BaPt2Si (space group Pnma) by r2SCAN => EFG asymmetry (Si) 0.05
BaInTeO6 (space group P312) by r2SCAN => quadratic spin-wave dispersion coefficient 509 meV Å², exchange stiffness constant 1.4 pJ/m
Ba3Sr2Si2N6 (space group C2/c) by r2SCAN+SOC => undoped σ/τ along the second-best conducting axis at 900 K 0.00027 ×10¹⁸ per Ω m s
NaAuI6 (space group P-1), recoil-free γ-ray resonance absorption by gold-197 by r2SCAN+rVV10 => Mössbauer quadrupole splitting of gold 1.09 mm/s, main component Vzz of the EFG tensor at Au 10.1 ×10²¹ V/m², EFG asymmetry (Au) 0.36
AgBiAuSe3 (space group P21/m), 197Au Mössbauer spectrum by r2SCAN+rVV10 => Mössbauer quadrupole splitting of gold -3.27 mm/s, main component Vzz of the EFG tensor at Au -28.3 ×10²¹ V/m², EFG asymmetry (Au) 0.75
Tl2OsBr4F2 (space group C2/m) by r2SCAN+rVV10 => main component Vzz of the EFG tensor at Os 15.6 ×10²¹ V/m², EFG asymmetry (Os) 0.04, Os NQCC (absolute value) 325 MHz, highest ν_NQR(Os) 163 MHz
MgSc2S3 (space group P-3m1) by r2SCAN => daylight transmittance of a 10 nm film 62 %
Ti3MnAl2 (space group Cmmm) by r2SCAN => mean spins by Hirshfeld partitioning (Mn) 0.63 μB
Zr6CrSb2 (space group P-62m) by r2SCAN+SOC => magneto-crystalline anisotropy energy density K_MCA 0.026 MJ/m³, magnetic anisotropy ΔE 0.032 meV per magnetic atom
MgCoP (space group Pnma) by r2SCAN => Curie–Weiss θ 78 K, maximum magnon velocity 30 km s⁻¹
LaTaIr (space group P4/nmm), 193Ir Mössbauer spectrum by r2SCAN => Mössbauer quadrupole splitting of iridium -0.41 mm/s, main component Vzz of the EFG tensor at Ir -2.63 ×10²¹ V/m², EFG asymmetry (Ir) 0.00
Rb2CuHgCl6 (space group I4/mmm) by r2SCAN+U+rVV10 => main component Vzz of the EFG tensor at Hg -38.0 ×10²¹ V/m², EFG asymmetry (Hg) 0.00, Hg NQCC (absolute value) 356 MHz, highest ν_NQR(Hg) 178 MHz
a-Cu-Nb (28 at.% Nb, balance Cu) by r2SCAN (remark: a learned potential made the glass) => elastic modulus 91.101 GPa
Ni2S3 (space group R-3c) by r2SCAN+SOC => magneto-crystalline anisotropy energy density K_MCA -0.36 MJ/m³, magnetic anisotropy ΔE -0.084 meV per magnetic atom
rhombohedral Ga3PO7 (11-20) deposited on trigonal thulium oxysulfide (0001) by r2SCAN+rVV10 => interface dipole potential step ΔV 0.34 eV
Ni5Pt6Ge (space group Immm) by r2SCAN+SOC => orbital moment per Ge atom (M ∥ c) -0.006 μ_B, orbital moment μL of Ge for spins parallel to the a axis -0.005 μ_B
PtRuO4 (space group Cmmm) by r2SCAN => AFM–PM transition temperature TN 177 K, magnetic transition temperature (MFA) 378 K, Curie–Weiss θ -307 K, energy span of the magnon dispersion 140 meV, maximum magnon velocity 62 km s⁻¹, smallest spin wave velocity 3.3 km s⁻¹
a-Ba0.7Sc0.3O1.15–gallium nitride interface by r2SCAN with hybrid band edges (remark: a learned potential made the glass; this method failed a lab check: barrier for electrons) => electron barrier height 1.273 eV
BiMnCr2O8 (space group Cmmm) by r2SCAN => quadratic spin-wave dispersion coefficient 486 meV Å², exchange stiffness constant 3.1 pJ/m
Sc3MnAl3Si2 (space group P-62m), neutral missing aluminum atom (V_{Al}), Al-rich by r2SCAN (remark: ends as Mn on Al's site beside a vacancy of Mn) => total magnetic moment change ΔM 1 μ_B
GaAlP2 (space group I-42d), interstitial Al, in the growth that favours it most by r2SCAN with HSE06 band edges => E_form (EF at midgap) 2.98 eV
MoPt12Zn3 (space group P4/mmm) by r2SCAN => main component Vzz of the EFG tensor at Mo 0.78 ×10²¹ V/m², Mo NQCC (absolute value) 0.415 MHz, highest ν_NQR(Mo) 0.124 MHz
R3m BaTiO3(11-20) on Cmcm KCuO2(110) by r2SCAN+rVV10 with HSE06 band edges => valence band offset of BaTiO3 with respect to KCuO2 0.05 eV, conduction band offset of BaTiO3 with respect to KCuO2 0.78 eV
strontium gallium tantalate (space group I4/m), at 300 K by r2SCAN => a-axis lattice thermal conductivity of a single 100 nm grain 3.0 W m-1 K-1, single-grain lattice thermal conductivity κl (b axis, 100 nm grain) 3.0 W m-1 K-1, intragranular κ_lat along the c axis (grain size 100 nm) 3.8 W m-1 K-1